MgCdHgTe3 in Cm, #8 by DFT-HSE06 -> theoretical band gap 1.5 eV
HfTeH2 in R-3m, #166 by Hartree-Fock -> theoretical band gap 5.5 eV
ScZnAlO4 in R3m, #160, -2.4% uniaxial strain along [0001] by DFT (LDA) -> theoretical band gap 3.7 eV
Hf4SiC2As in P-6m2, #187 by DFT-PBEsol -> theoretical band gap 0.0 eV